Calculated properties

interstitial H near the interface of SiO2 on relaxed Si0.5Ge0.5(001), 8.6 Å into the Si0.5Ge0.5 from interface 1, bonded to 2 Si at charge +1, bonded to 1 Si at charge -1
functional: HSE06
remark: one site in one model
M$_{tot}$ (spin) for charge state 0: 1 μ_B
shortest bond length of the H atom, to Si, charge state 0: 1.637 Å
intrinsic atomic orbital (IAO) partial charge of H in charge state 0: -0.11 e
highest Hirshfeld atomic spin density, on Si, q = 0: 0.24 μ_B

the gas-phase protolysis In(NH2)2F + NH3 → In(NH2)3 + HF
functional: ωB97M-V//ωB97X-D3(BJ)
ΔH$_{r}$(T = 298 K): 61.9 kJ mol⁻¹
reaction Gibbs free energy (T = 100 °C, p = 1 bar): 65.6 kJ mol⁻¹
reaction Gibbs free energy (T = 200 °C, p = 1 bar): 66.1 kJ mol⁻¹
reaction Gibbs free energy (T = 300 °C, p = 1 bar): 66.4 kJ mol⁻¹
reaction Gibbs free energy (T = 400 °C, p = 1 bar): 66.5 kJ mol⁻¹

amorphous InGaZnO_x (In/Ga/Zn molar ratio 2/1/1), In atom (bonded to 6 O; to 7 O without the defect; 2.37 Å from the defect) at an O vacancy with one H 3.4 Å away (charge -1; as H on metal; the missing O was bonded to 3 In and 1 Zn; the metals nearest to the vacant site are Ga at 1.6 Å, In at 1.7 Å, In at 2.4 Å, Zn at 3.0 Å and In at 3.6 Å)
functional: r²SCAN
remark: not checked against measurements; a learned potential made the glass; metals trap two of the electrons, and in HSE06 such forms are almost never as stable as charge +1; without the cell's charged background, about 0.2 eV higher per unit of positive charge; with the core hole its sign may differ
initial-state In 1s core-level binding energy shift relative to the In average in the defect-free film: -0.33 eV
defect-induced initial-state shift in the In 1s binding energy of the same atom: -0.10 eV

thermal ALD of NiSi on Ni/Si-terminated NiSi(010) (axes b < a < c) from Ni(CH2CHCH2)Cp, then SiH$_{2}$I$_{2}$, doses: 10 Pa for 2 s then 100 Pa for 10 s, with 5 s purges
functional: a mean-field microkinetic model on r2SCAN+rVV10//rev-vdW-DF2 (worse than guessing on published processes)
remark: this model missed its lab check; growth from the precursor alone may be false; the precursor already loosens a ligand as it lands; the model has no sink for the precursor's carbon, so any that stays limits growth; some by-products' volatility is assumed; saturation is unsure, as dense layers rebuild the surface; no growth of NiSi, with solid C favoured; that may be false, as this functional puts deposition too far uphill
net Ni loading per cycle at T = 100 °C: 0.00 atoms/nm²
net Si loading per cycle at T = 100 °C: 0.00 atoms/nm²
net Ni loading per cycle at T = 200 °C: 0.027 atoms/nm²
net Si loading per cycle at T = 200 °C: 0.053 atoms/nm²

the reaction AlH3(N(CH3)3)* → AlH3* + N(CH3)3* on Al/Ir-terminated IrAl(110) precovered with 2.9 CH2CHCH2 per nm², 1.02 nm² cell
functional: harmonic transition-state theory on rev-vdW-DF2
remark: this method missed its lab check on clean surfaces' barriers; a bond is so stretched that an adsorbate may be little more than its pieces; the barrier may be far too high, as the path may not begin at the reactant's lowest pose; only an estimate, as no saddle converged; may be too fast, as any rise to the separated fragments isn't counted
log10 of the forward rate coefficient in s⁻¹ at 200 °C: 6.2
log10 of the forward rate coefficient in s⁻¹ at 300 °C: 7.5
log10 of the forward rate coefficient in s⁻¹ at 400 °C: 8.4

amorphous phase of Na$_{2}$Si$_{2}$O$_{5}$, reaction Na-O + HF → Na-F + H-O of one molecule with one Na-O bond, at one 2.23 Å bond picked as typical, with the attacked Na bonded to 5 O, and the leaving O to 1 Si and 3 Na at angles of 97°, 97° and 134° to the bond
functional: PBE0-D3(BJ) on r2SCAN+rVV10 geometries
remark: a learned potential made the glass
theoretical band gap at Γ of the host cell before the molecule is added: 6.20 eV

TaN (#187), vacancy-assisted Os migration, on N's site, paired with a vacancy of N
functional: PBEsol on r2SCAN geometries
remark: not checked against measurements; may not be converged with the cell's size
solute–vacancy binding energy (positive = attractive): 2.41 eV

Be segregant at the N-terminated Cu(111)/TiN(111) coincidence interface, one solute atom per 0.66 nm², matched at 4:3 surface cells, rotated by 30°, TiN strained by -2.4% and -2.4%
functional: PBEsol
remark: the same calculation in r2SCAN missed its lab check; an idealized interface, with no sites tried inside the TiN
change in ideal work of separation per segregant atom, Rice-Wang thermodynamic model, segregant on the TiN fracture surface (negative if embrittling): -1.91 eV

a 4-atom Sn cluster on β-Si3N4(10-10) with 4.5 NH2 and 4.5 NH per nm², lowest form found, unreacted with the surface
functional: PBEsol
remark: the same calculation in r2SCAN+rVV10 missed its lab check; may include a change of the surface itself
binding energy per atom relative to isolated adatoms (positive = bound): 1.43 eV
energy to remove one atom from the cluster as an isolated adatom: 2.58 eV
E_2 + E_2 − E$_{N}$ (adsorbed clusters, N the total number of atoms): 2.24 eV

the reaction Al(CH3CH(CH2)CH3)(acac)* → Al(acac)* + CH3CH(CH2)CH3* on Al-terminated Ni2Al3(10-11), acac: acetylacetonate
functional: optB88-vdW//rev-vdW-DF2
remark: the same calculation in rev-vdW-DF2 missed its lab check
transition-state energy relative to the adsorbed reactant: 1.30 eV

HfAu3 (Pmmn), averaged over orientations, single crystal with fully diffuse surfaces, with the a axis shorter than b
functional: RPBE + a Boltzmann size-effect model
remark: not checked against measurements; its bulk resistivity comes from a calculation that missed its lab check
resistivity of a 5 nm wide square wire at 295 K: 58.0 μΩ cm
resistivity of a 10 nm wide square wire at 295 K: 41.2 μΩ cm
resistivity of a 20 nm wide square wire at 295 K: 33.0 μΩ cm
resistivity of a 50 nm wide square wire at 295 K: 28.3 μΩ cm

wurtzite GaN (P63mc), Mn on Ga's site next to interstitial H, charge 0, spin 5/2, about C3v symmetry, nucleus: Ga with 4 N at 1.94 to 1.99 Å, 4.46 Å from the atom with the most spin
functional: r2SCAN on HSE06 geometries
remark: the isotropic part lacks core polarization; in a test radical the isotropic part was over 25% off the all-electron value
⁶⁹Ga isotropic hyperfine coupling: 21.5 MHz
⁶⁹Ga anisotropic hyperfine parameter b (A∥ = a + 2b): 1.42 MHz

C (#227), S–S complex (S$_{\mathrm{C}}$–S$_{\mathrm{C}}$), charge +1, spin 1/2, about C2h symmetry, nucleus: C with 4 C at 1.54 to 1.58 Å, 2.62 Å from the atom with the most spin, mean of 4 alike
functional: HSE06
isotropic HFCC for ¹³C: 7.87 MHz
dipolar part of the ¹³C hyperfine interaction, (A∥ − A$_{iso}$)/2: 0.54 MHz
net spin within the atom's Voronoi cell: 0.002 electrons
l = 0 projected spin population in the atom's PAW sphere: 0.001 electrons
local p-channel spin population (PAW-sphere projection): -0.001 electrons

isolated C adatom on Hf(0001)
functional: RPBE
remark: not checked against measurements; the adatom is metastable, as it's lower once it enters or rearranges the surface; the slab's magnetism may be an artefact
energy change on adsorbing an isolated atom on the surface (negative if bound): -7.895 eV

PtAl2 (Fm-3m), Ar trapped at a vacancy of Al, Ar next to 4 Pt and 6 Al
functional: r2SCAN+rVV10 on rescaled r2SCAN geometries
remark: not checked against measurements; the lowest interstitial has a host atom off its site, which may take a high barrier to reach; in the undisturbed crystal it would dissolve less, bind to vacancies much more strongly and perhaps move faster
binding energy of interstitial argon to the vacancy excluding ZPE (positive for attraction): 1.21 eV
energy released when the vacancy captures an interstitial Ar atom (positive if exothermic, with r²SCAN zero-point correction): 1.20 eV

reaction of GeH$_{2}$(OH)–SiH$_{3}$ (model compound for SiGe) with HF and the H$_{3}$O⁺ ion that cleaves the Ge–Si linkage in water, 3 further explicit waters, etchant at 1 mol/L, its parts already together, an alternative to the lowest path found, associative path
functional: LC-ωPBE-D3(BJ)/SMD//B3LYP-D4
remark: this method missed its lab check; ωB97M-V's barriers for Ge and SiGe are far above those from measured etch rates
activation free energy at 25 °C (largest rise from the reactants or any earlier minimum): 182.8 kJ mol⁻¹

BBr(OCH$_{3}$)$_{2}$ + CH$_{3}$OH → B(OCH$_{3}$)$_{3}$ + HBr (gas-phase protonolysis)
functional: PBE0-D3(BJ)//ωB97X-D3(BJ)
remark: the same calculation in ωB97M-V missed its lab check on activation energies
activation enthalpy at 298 K relative to the separated reactants on the singlet surface: 1.4 kJ mol⁻¹

Ru(0001) (clean), band of the umbrella of CH3 bonded to two Ru (mixed with the antisymmetric deformation of CH3 bonded to two Ru; one mode per cell) at the reacting site after the step AlMe3 → AlMe2* + Me*, 1.0 nm² cell
functional: r2SCAN+rVV10
remark: the product may have lower forms
participation of the named motion in the band: 72 %

HfSiO$_{4}$ (#141), N–Ti complex (N$_{\mathrm{O}}$–Ti$_{\mathrm{Hf}}$), in its lowest form at each charge
functional: DD-r2SCAN
remark: not checked against measurements
relaxation volume ΔV$_{rel}$ of the -1 charge state, Fermi energy at the valence band edge: -2.6 Å3
ΔV$_{rel}$ (q = -1, E$_{F}$ = E$_{C}$): -6.5 Å3
slope of defect formation energy vs. (001) biaxial tensile strain, charge state -1, Fermi level at VBM: 106 meV/%
strain derivative of the defect formation energy for uniaxial stress along [100] (tensile strain positive), charge state -1, E$_{F}$ at the VBM, minimum over defect orientations: 45 meV/%
max. dE_f/dε over orientations (uniaxial stress ∥ [100], tensile ε > 0, q = -1, E$_{F}$ = E$_{VBM}$): 55 meV/%

non-crystalline In-Ga oxide of metal composition In:Ga = 3:1, O atom (bonded to 4 In at 2.10 to 2.35 Å), defect-free, quenched sample 7
functional: r²SCAN
remark: such values missed their lab check; a learned potential made the glass
¹⁷O quadrupolar coupling constant C_Q: 2.78 MHz
electric field gradient asymmetry parameter: 0.37

monoclinic HfO2 (P21/c), Sr on Hf's site next to interstitial Cu, charge 0, spin 1/2, about C1 symmetry, nucleus: O with 1 Cu at 1.91 Å, 2 Hf at 2.04 to 2.14 Å and 1 Sr at 2.36 Å, 1.91 Å from the atom with the most spin
functional: HSE06
¹⁷O hyperfine coupling (A$_{xx}$ + A$_{yy}$ + A$_{zz}$)/3: -40.0 MHz
¹⁷O anisotropic hfi parameter (A∥ − a)/2: -15.9 MHz
¹⁷O quadrupole coupling constant: -4.28 MHz
asymmetry parameter η: 0.59
net spin within the atom's Voronoi cell: 0.088 electrons
l = 0 projected spin population in the atom's PAW sphere: 0.005 electrons

hexagonal La$_{2}$O$_{3}$ (#164), Cr on the La site (Cr$_{\mathrm{La}}$), charge 0, spin 3/2, about Cs symmetry
functional: DD-PBE0 on HSE06 geometries
sum of Cr atomic spin populations: 2.78 electrons
sum of La atomic spin populations: 0.03 electrons
sum of O atomic spin populations: 0.19 electrons

NiAl (Pm-3m), randomly placed Ir atoms on Ni sites, 2.8 per 100 lattice sites, or 6% of the Ni sites, atoms at rest, averaged over directions
functional: LDA + Kubo-Greenwood on PBEsol geometries
ρ$_{res}$: 10.4 μΩ cm
ratio of residual resistivity ρ$_{0}$ to defect content: 3.7 μΩ cm per % of sites

SrF$_{2}$(111), reaction Sr(NMe2)2* → Sr vacancy + Sr(NMe2)2(g) at a top Sr atom (originally bonded to 7 F), 1.29 nm² cell
functional: ωB97M-V//r2SCAN+rVV10
remark: not checked against measurements
desorption energy of the volatile etch product: 5.91 eV